crystal, space group, case, functional, remark, result
HfZrO4, Pc, "Al on Zr's site next to Ta on Hf's site, an ordered alloy, in its lowest form at each charge", HSE06, the supercell may bias an open shell's anisotropy; its two charges lie on unlike sites or axes; a charge isn't stable at this strain; not checked against measurements, "Fermi level above EV at which the stable charge state changes between 0 and -1, with +2% biaxial strain in the (001) plane 5.039 eV"
α-quartz SiO2, -, "Ge_Si-O_i, ground-state structure at each charge state q", HSE06, the supercell may bias an open shell's anisotropy; it may have changed its form; not checked against measurements, "Fermi level above EV at which the stable charge state changes between -1 and -2, with +2% biaxial strain in the (001) plane 4.176 eV"